Computed values

compound  system  functional  remark  result
polar o-phase (Pca21) Hf0.5Zr0.5O2 (111) film with 5 layers of metal ions and vacuum on both sides  alternating hafnium and zirconium planes, polar direction c, 1 by 2 cell of area 91 Å² in which the positive face gains 1 OH⁻ and the negative face gains 1 H⁺  r2SCAN on r2SCAN+rVV10 geometries  not checked against measurements; includes the effect of the field from its faces' net charge  excess energy per surface area (mean of both faces, relative to the crystal and free H2O at 0 K) 1.182 J/m²; energy relative to the bulk monoclinic (P21/c) phase and free H2O at 0 K 389.5 meV per cation; energy change from the bare film (per pair of charges put on the faces, taking up H2O, negative if favorable) -2.625 eV
polar o-phase (Pca21) ZrO2 (101) film with 8 layers of metal ions and vacuum on both sides  polar axis ∥ c, biaxial strain ε = +3%, uncapped  HSE06 on r2SCAN+rVV10 geometries  not checked against measurements; includes the effect of the field from its faces' net charge; it may have no barrier to the lower form; only metastable  excess energy per surface area (mean of both faces, relative to the equally strained crystal) 1.505 J/m²; energy relative to the bulk monoclinic (P21/c) phase without strain 588.3 meV per cation
polar o-phase (Pca21) HfO2 (001) film with 4 layers of metal ions and vacuum on both sides  pristine surfaces, polar along [001], lateral lattice parameters relaxed, initial cell areas, faces identified by the initial polarization  LDA on r2SCAN+rVV10 geometries  not checked against measurements; the film left that phase as it relaxed, and what it became depends on the search  excess energy per surface area (mean of both faces, relative to the crystal) 1.418 J/m²; energy relative to the bulk monoclinic (P21/c) phase 628.5 meV per cation; vacuum level at the polarization's positive face minus that at its negative face 0.00 eV